First-principles data

Task: estimate the r2SCAN+rVV10 result for Fm$\bar{3}$m Ir(111) on Fm$\bar{3}$m Pd(111), coincidence cell 2.
Answer: interface separation energy 4.26 J m⁻², minimum atom–atom distance between film and substrate 2.52 Å and contact potential across the interface 0.254 eV

Q: What does r²SCAN give for a Sn contact to InGaAs$_{2}$(110)?
A: The interface energy per unit area is 0.418 J m⁻².

Task: estimate the r2SCAN+rVV10 with HSE06 band edges result for a film of P6$_{4}$22 TaSi$_{2}$(0001) on I4mm BaSrTi$_{2}$O$_{6}$(110) [perovskite (100)] (remark: this method failed a lab check: a barrier's change between two metals on one substrate).
Answer: electron injection barrier 0.343 eV and hole injection barrier 2.96 eV

Task: estimate the G0W0 with spin-orbit coupling result for ZnBe$_{3}$Ge$_{4}$As$_{8}$ (P$\bar{4}$).
Answer: computed energy gap 1.41 eV

Q: What does r2SCAN+rVV10 give for Cmcm BaPd(010) on I4/mcm Mo$_{5}$Si$_{3}$(110)?
A: The interface separation energy is 1.90 J m⁻², the minimum atom–atom distance between film and substrate is 2.42 Å and the contact potential across the interface is -2.75 eV.

Task: estimate the r2SCAN+rVV10 result for Pnma SnS(100) on Pmc21 ScAlN2(100) [wurtzite (11-20)].
Answer: interface separation energy 1.23 J m⁻², minimum atom–atom distance between film and substrate 2.21 Å and interface dipole barrier 1.95 eV

Q: What does r2SCAN+rVV10 with HSE06 band edges give for the interface between Nb(110) and MgF$_{2}$(110)?
A: The electron injection barrier is 2.50 eV.

Task: estimate the r2SCAN+rVV10 result for P$\bar{3}$m1 MgCl$_{2}$(0001) on Cmcm DyCl$_{3}$(010).
Answer: interface separation energy 0.166 J m⁻², minimum atom–atom distance between film and substrate 3.23 Å and interface dipole barrier 0.0502 eV

Q: What does r2SCAN with hybrid band edges give for the GaN–a-Al$_{0.5}$Sr$_{0.5}$O$_{0.76}$N$_{0.33}$ interface (remark: a learned potential made the glass)?
A: The VBO (barrier for holes from GaN into Al$_{0.5}$Sr$_{0.5}$O$_{0.76}$N$_{0.33}$) is -0.557 eV.

Task: estimate the r2SCAN+rVV10 result for Pm-3n V3Si(110) on F-43m GaAs(110) (remark: this method failed a lab check: work of separation).
Answer: interface separation energy 3.38 J m⁻²

Q: What does r2SCAN+rVV10 with HSE06 band edges give for a Fm$\bar{3}$m SrSe(100)/Pnnm FeAs$_{2}$(101) heterostructure?
A: The hole barrier from SrSe into FeAs$_{2}$ is -0.545 eV and the electron barrier from FeAs$_{2}$ into SrSe is 1.07 eV.

Q: What does r2SCAN+rVV10 give for C2/c BiVO$_{4}$(010) on I$\bar{4}$3d Bi$_{4}$Si$_{3}$O$_{12}$(100)?
A: The interface separation energy is 0.698 J m⁻², the minimum atom–atom distance between film and substrate is 1.87 Å and the interface dipole barrier is 0.741 eV.